Computed values

Calculations on Fe on Ga's site next to interstitial N in wurtzite GaN (P63mc) (charge -1, spin 3/2, about Cs symmetry) with PBEsol on HSE06 geometries yield a net spin on all the Fe atoms of 2.66 electrons, a net spin on all the Ga atoms of 0.09 electrons and a net spin on all the N atoms of 0.25 electrons. Calculations on Fe on La's site in hexagonal La2O3 (P-3m1) (charge +1, spin 3, about Cs symmetry) with r2SCAN on HSE06 geometries yield a net spin on all the Fe atoms of 4.06 electrons, a net spin on all the La atoms of 0.03 electrons and a net spin on all the O atoms of 1.91 electrons.